Calculated properties

- Sr$_3$Ga$_2$O$_5$Cl$_2$ (P2$_1$2$_1$2$_1$, No. 19): r²SCAN electron density of states mass 0.40 m_e, effective density of conduction states at 300 K 6.3e+18 per cm³, distance to the next conduction band 1.44 eV, hole mass 14 m_e, hole density of states mass 10 m_e, effective density of valence states at 300 K 8.3e+20 per cm³
- Pd2Ag3Au6 (C2/m): r²SCAN unscreened plasma energy of free electrons 7.14 eV, least unscreened plasma energy over polarisations 6.59 eV, plasmonic quality −ε1/ε2 at 633 nm 0.80, sunlight absorbed by an opaque piece 29 %, daylight through a 10 nm film 37 %, width of hyperbolic range 0.00 eV
- SrPtF6 (P-31c): r²SCAN gap slope with pressure -21.8 meV/GPa, calculated gap slope with log volume 0.39 eV, calculated least direct gap slope with log volume 0.39 eV, hydrostatic bulk modulus 17.7 GPa
- C$_{13}$H$_{10}$CdCl$_2$N$_6$ (P$\bar{1}$, No. 2): HSE06 calculated least direct gap 3.80 eV, calculated band gap with spin-orbit coupling 3.76 eV
- AgMn$_3$Sn$_2$S$_8$ (R3m, No. 160): r²SCAN states at the Fermi level per eV per atom of its element (Ag 4d) 0.19, states at the Fermi level per eV per atom of its element (Mn 3d) 0.48, states at the Fermi level per eV per atom of its element (Sn 5s) 0.094, states at the Fermi level per eV per atom of its element (Sn 5p) 0.057, states at the Fermi level per eV per atom of its element (S 3p) 0.38
- SrLa2SnC (P4/mmm): r²SCAN quadrupole coupling size (La) 175 MHz, highest NQR line (La) 37.5 MHz, field gradient Vzz (Sn) 4.13 ×10²¹ V/m², field gradient's asymmetry (Sn) 0.00, field gradient Vzz (C) 0.56 ×10²¹ V/m², field gradient's asymmetry (C) 0.00
- Ag2MgSbS4 (I-4): HSE06 sizes of the largest moments within atomic spheres (S) 0.15 μB
- Zr$_5$RuCu$_4$ (P4/mmm, No. 123): r²SCAN volume 17 Å³/atom